When the (11-20) surface of Al4P3As (R3m) (5.9 Å film) is calculated with PBE, the electron affinity (EA) is 5.1 eV.